When AgIn2SbTe2 (I-4m2) is calculated with Boltzmann equation in r2SCAN+rVV10, the coherence fraction κC/(κP + κC) at 300 K from r2SCAN BTE calculations is 3.79 %, the anisotropy factor κ_lat(max)/κ_lat(min) at T = 300 K from the BTE with the r2SCAN meta-GGA is 1.61, the lowest directional κL at 300 K (r2SCAN, phonon BTE) is 1.55 W/(m·K), the mean relative phonon linewidth at 300 K (BTE, r2SCAN) is 3.63 % and the mean κ_lat at T = 300 K obtained by solving the phonon Boltzmann equation with r2SCAN force constants is 2.19 W/(m·K).
When stannite Cu2GeHgTe4 is calculated with Boltzmann equation in r2SCAN+rVV10, the coherence fraction κC/(κP + κC) at 300 K from r2SCAN BTE calculations is 3.00 % and the mean relative phonon linewidth at 300 K (BTE, r2SCAN) is 2.13 %.
We ran Boltzmann equation in r2SCAN on orthorhombic Br2Eu (Pnnm, no. 58) and found that its coherence fraction κC/(κP + κC) at 300 K from r2SCAN BTE calculations is 18.62 % and its mean relative phonon linewidth at 300 K (BTE, r2SCAN) is 6.60 %.
We ran Boltzmann equation in r2SCAN on orthorhombic CrMgS4Sc (Imma, no. 74) and found that its coherence fraction κC/(κP + κC) at 300 K from r2SCAN BTE calculations is 2.01 % and its mean relative phonon linewidth at 300 K (BTE, r2SCAN) is 0.83 %.
When tetragonal Al2CTe (I-42d, no. 122) is calculated with Boltzmann equation in r2SCAN, the coherence fraction κC/(κP + κC) at 300 K from r2SCAN BTE calculations is 0.81 %, the anisotropy factor κ_lat(max)/κ_lat(min) at T = 300 K from the BTE with the r2SCAN meta-GGA is 1.16, the lowest directional κL at 300 K (r2SCAN, phonon BTE) is 19.50 W/(m·K), the mean relative phonon linewidth at 300 K (BTE, r2SCAN) is 0.49 %, the mean κ_lat at T = 300 K obtained by solving the phonon Boltzmann equation with r2SCAN force constants is 20.55 W/(m·K) and the r2SCAN orientationally averaged lattice thermal conductivity κ_lat for 20 nm grains at 300 K is 4.23 W/(m·K).
When Mg3(BO3)F3 (P63/m) is calculated with Boltzmann equation in r2SCAN, the coherence fraction κC/(κP + κC) at 300 K from r2SCAN BTE calculations is 4.15 %, the anisotropy factor κ_lat(max)/κ_lat(min) at T = 300 K from the BTE with the r2SCAN meta-GGA is 2.53, the lowest directional κL at 300 K (r2SCAN, phonon BTE) is 8.64 W/(m·K), the mean relative phonon linewidth at 300 K (BTE, r2SCAN) is 0.97 %, the mean κ_lat at T = 300 K obtained by solving the phonon Boltzmann equation with r2SCAN force constants is 13.05 W/(m·K) and the r2SCAN orientationally averaged lattice thermal conductivity κ_lat for 20 nm grains at 300 K is 6.15 W/(m·K).
We ran Boltzmann equation in r2SCAN+rVV10 on monoclinic P4Sr3Zn2 (C2/m, no. 12) and found that its coherence fraction κC/(κP + κC) at 300 K from r2SCAN BTE calculations is 3.70 % and its mean relative phonon linewidth at 300 K (BTE, r2SCAN) is 1.87 %.
We ran Boltzmann equation in r2SCAN on monoclinic KVO2(TeO4)·H2O (P21/c, no. 14) and found that its coherence fraction κC/(κP + κC) at 300 K from r2SCAN BTE calculations is 41.00 %, its r2SCAN anisotropy ratio (max/min) of the lattice thermal conductivity κL at 300 K is 1.4, its lattice thermal conductivity along the least conductive direction at 300 K (r2SCAN) is 1.06 W/(m·K), its mode-averaged phonon linewidth normalized by frequency at 300 K with the r2SCAN meta-GGA is 5.7 % and its mean κ_lat at T = 300 K obtained by solving the phonon Boltzmann equation with r2SCAN force constants is 1.23 W/(m·K).
We ran Boltzmann equation in r2SCAN on CaBi2O6 (P-31m) and found that its coherence fraction κC/(κP + κC) at 300 K from r2SCAN BTE calculations is 3.04 %, its anisotropy factor κ_lat(max)/κ_lat(min) at T = 300 K from the BTE with the r2SCAN meta-GGA is 2.21, its lowest directional κL at 300 K (r2SCAN, phonon BTE) is 3.73 W/(m·K), its mean relative phonon linewidth at 300 K (BTE, r2SCAN) is 1.51 % and its average κL (r2SCAN, 300 K) is 6.72 W/(m·K).
When wurtzite GaP is calculated with Boltzmann equation in r2SCAN+rVV10, the coherence fraction κC/(κP + κC) at 300 K from r2SCAN BTE calculations is 0.05 %, the anisotropy factor κ_lat(max)/κ_lat(min) at T = 300 K from the BTE with the r2SCAN meta-GGA is 1.07, the lowest directional κL at 300 K (r2SCAN, phonon BTE) is 107.61 W/(m·K), the mean relative phonon linewidth at 300 K (BTE, r2SCAN) is 0.51 %, the mean κ_lat at T = 300 K obtained by solving the phonon Boltzmann equation with r2SCAN force constants is 112.71 W/(m·K) and the average κ_lat (r2SCAN+vdW, 300 K, grain size 20 nm) is 8.11 W/(m·K). As measured, GaP (F-43m) has a thermal conductivity of 110 W/(m K) (298 K, undoped).
When langasite-type Ga5La3O14Sn is calculated with Boltzmann equation in r2SCAN, the coherence fraction κC/(κP + κC) at 300 K from r2SCAN BTE calculations is 50.00 %, the anisotropy factor κ_lat(max)/κ_lat(min) at T = 300 K from the BTE with the r2SCAN meta-GGA is 1.48, the lowest directional κL at 300 K (r2SCAN, phonon BTE) is 1.07 W/(m·K), the mode-averaged phonon linewidth normalized by frequency at 300 K with the r2SCAN meta-GGA is 5.2 % and the mean κ_lat at T = 300 K obtained by solving the phonon Boltzmann equation with r2SCAN force constants is 1.24 W/(m·K).
When wurtzite-derived orthorhombic N2SnZn (Pna21, no. 33) is calculated with Boltzmann equation in r2SCAN+rVV10, the coherence fraction κC/(κP + κC) at 300 K from r2SCAN BTE calculations is 0.50 %, the anisotropy factor κ_lat(max)/κ_lat(min) at T = 300 K from the BTE with the r2SCAN meta-GGA is 1.04, the lowest directional κL at 300 K (r2SCAN, phonon BTE) is 46.71 W/(m·K), the mean relative phonon linewidth at 300 K (BTE, r2SCAN) is 0.38 % and the mean κ_lat at T = 300 K obtained by solving the phonon Boltzmann equation with r2SCAN force constants is 47.49 W/(m·K).
We ran Boltzmann equation in r2SCAN+rVV10 on orthorhombic ClCrSe (Pmmn, no. 59) and found that its coherence fraction κC/(κP + κC) at 300 K from r2SCAN BTE calculations is 0.41 % and its mean fractional phonon linewidth ⟨Γ/ω⟩ at T = 300 K from vdW-corrected r²SCAN is 0.8 %.
We ran Boltzmann equation in r2SCAN+rVV10 on MgSnP2 (I-42d) and found that its coherence fraction κC/(κP + κC) at 300 K from r2SCAN BTE calculations is 0.71 %, its anisotropy factor κ_lat(max)/κ_lat(min) at T = 300 K from the BTE with the r2SCAN meta-GGA is 1.13, its lowest directional κL at 300 K (r2SCAN, phonon BTE) is 17.92 W/(m·K), its mean relative phonon linewidth at 300 K (BTE, r2SCAN) is 0.75 % and its mean κ_lat at T = 300 K obtained by solving the phonon Boltzmann equation with r2SCAN force constants is 18.70 W/(m·K).
When tetragonal Ag2BGaO4 (I-4, no. 82) is calculated with Boltzmann equation in r2SCAN, the coherence fraction κC/(κP + κC) at 300 K from r2SCAN BTE calculations is 19.92 %, the r2SCAN anisotropy ratio (max/min) of the lattice thermal conductivity κL at 300 K is 1.31, the lattice thermal conductivity along the least conductive direction at 300 K (r2SCAN) is 1.22 W/(m·K), the mode-averaged phonon linewidth normalized by frequency at 300 K with the r2SCAN meta-GGA is 5.0 % and the mean κ_lat at T = 300 K obtained by solving the phonon Boltzmann equation with r2SCAN force constants is 1.47 W/(m·K).
When triclinic CaGeO3 (P-1, no. 2) is calculated with Boltzmann equation in r2SCAN, the coherence fraction κC/(κP + κC) at 300 K from r2SCAN BTE calculations is 23.04 %, the r2SCAN anisotropy ratio (max/min) of the lattice thermal conductivity κL at 300 K is 1.35, the lattice thermal conductivity along the least conductive direction at 300 K (r2SCAN) is 1.84 W/(m·K), the mode-averaged phonon linewidth normalized by frequency at 300 K with the r2SCAN meta-GGA is 2.8 % and the mean κ_lat at T = 300 K obtained by solving the phonon Boltzmann equation with r2SCAN force constants is 2.17 W/(m·K).
When alpha-AlF3 is calculated with Boltzmann equation in r2SCAN, the coherence fraction κC/(κP + κC) at 300 K from r2SCAN BTE calculations is 2.56 %, the anisotropy factor κ_lat(max)/κ_lat(min) at T = 300 K from the BTE with the r2SCAN meta-GGA is 1.41, the lowest directional κL at 300 K (r2SCAN, phonon BTE) is 18.22 W/(m·K), the mean relative phonon linewidth at 300 K (BTE, r2SCAN) is 1.04 % and the average κL (r2SCAN, 300 K) is 20.7 W/(m·K). As measured, AlF3 (phase not stated) has a thermal conductivity of 0.31 W/(m K) (cross-plane, 0.194-0.544 um film on sapphire).
When stannite Ag2S4SnZn is calculated with Boltzmann equation in r2SCAN, the coherence fraction κC/(κP + κC) at 300 K from r2SCAN BTE calculations is 9.33 %, the anisotropy factor κ_lat(max)/κ_lat(min) at T = 300 K from the BTE with the r2SCAN meta-GGA is 1.82, the lowest directional κL at 300 K (r2SCAN, phonon BTE) is 0.87 W/(m·K), the mean relative phonon linewidth at 300 K (BTE, r2SCAN) is 4.04 %, the mean κ_lat at T = 300 K obtained by solving the phonon Boltzmann equation with r2SCAN force constants is 1.35 W/(m·K) and the r2SCAN orientationally averaged lattice thermal conductivity κ_lat for 20 nm grains at 300 K is 0.863 W/(m·K).
We ran Boltzmann equation in r2SCAN on cubic Ca4S3Se (Pm-3m, no. 221) and found that its coherence fraction κC/(κP + κC) at 300 K from r2SCAN BTE calculations is 1.99 %, its anisotropy factor κ_lat(max)/κ_lat(min) at T = 300 K from the BTE with the r2SCAN meta-GGA is 1.00, its lowest directional κL at 300 K (r2SCAN, phonon BTE) is 14.45 W/(m·K), its mean relative phonon linewidth at 300 K (BTE, r2SCAN) is 0.89 %, its mean κ_lat at T = 300 K obtained by solving the phonon Boltzmann equation with r2SCAN force constants is 14.45 W/(m·K) and its r2SCAN orientationally averaged lattice thermal conductivity κ_lat for 20 nm grains at 300 K is 4.75 W/(m·K).
When trigonal PtSSe (P3m1, no. 156) is calculated with Boltzmann equation in r2SCAN+rVV10, the coherence fraction κC/(κP + κC) at 300 K from r2SCAN BTE calculations is 0.00 %, the anisotropy factor κ_lat(max)/κ_lat(min) at T = 300 K from the BTE with the r2SCAN meta-GGA is 20.40, the lowest directional κL at 300 K (r2SCAN, phonon BTE) is 4.02 W/(m·K), the mean relative phonon linewidth at 300 K (BTE, r2SCAN) is 0.30 % and the mean phonon thermal conductivity κph at 300 K calculated using r2SCAN with van der Waals corrections is 55.9 W/(m·K).
When BiRhTe (P213) is calculated with Boltzmann equation in r2SCAN+rVV10, the coherence fraction κC/(κP + κC) at 300 K from r2SCAN BTE calculations is 0.66 %, the anisotropy factor κ_lat(max)/κ_lat(min) at T = 300 K from the BTE with the r2SCAN meta-GGA is 1.00, the lowest directional κL at 300 K (r2SCAN, phonon BTE) is 10.92 W/(m·K), the mean relative phonon linewidth at 300 K (BTE, r2SCAN) is 0.35 % and the mean phonon thermal conductivity κph at 300 K calculated using r2SCAN with van der Waals corrections is 10.92 W/(m·K).
When tetragonal Lu2O6W (P42/mnm, no. 136) is calculated with Boltzmann equation in r2SCAN, the coherence fraction κC/(κP + κC) at 300 K from r2SCAN BTE calculations is 4.00 %, the anisotropy factor κ_lat(max)/κ_lat(min) at T = 300 K from the BTE with the r2SCAN meta-GGA is 1.10, the lattice thermal conductivity along the least conductive direction at 300 K (r2SCAN) is 10.72 W/(m·K), the mean relative phonon linewidth at 300 K (BTE, r2SCAN) is 2.00 % and the mean κ_lat at T = 300 K obtained by solving the phonon Boltzmann equation with r2SCAN force constants is 11.08 W/(m·K).
When monoclinic HfS6Zr (Pm, no. 6) is calculated with Boltzmann equation in r2SCAN+rVV10, the coherence fraction κC/(κP + κC) at 300 K from r2SCAN BTE calculations is 0.99 %, the lattice thermal conductivity anisotropy κ_max/κ_min at 300 K (dispersion-corrected r2SCAN) is 12.8, the lowest directional κL at 300 K (r2SCAN, phonon BTE) is 1.68 W/(m·K), the mean fractional phonon linewidth ⟨Γ/ω⟩ at T = 300 K from vdW-corrected r²SCAN is 1.2 % and the mean κ_lat at T = 300 K obtained by solving the phonon Boltzmann equation with r2SCAN force constants is 11.21 W/(m·K).
When rhombohedral GdKTe2 (R-3m, no. 166) is calculated with Boltzmann equation in r2SCAN, the coherence fraction κC/(κP + κC) at 300 K from r2SCAN BTE calculations is 2.95 % and the mean relative phonon linewidth at 300 K (BTE, r2SCAN) is 1.47 %.